Crystal; Space group; Theory; p-type carrier mobility at 300 K computed with AMSET [cm²/Vs]; Seebeck coefficient calculated with AMSET at 300 K and a hole concentration of 10¹⁹ cm⁻³ [μV/K]; Second-best-axis μ_p at 300 K computed with AMSET [cm²/Vs]; 1/τ_POP (holes, pure crystal, 300 K) [per ps]; Fröhlich scattering fraction for holes in the impurity-free crystal at 300 K [%]; AMSET electrical conductivity at 300 K for a hole concentration of 10¹⁹ cm⁻³ [S/cm]
Be2Ge2AsP3; C2; AMSET without the carriers' screening of phonons (r²SCAN's bands fitted to HSE06's, with spin-orbit coupling); 623; 243; 575; 6.6; 86; 235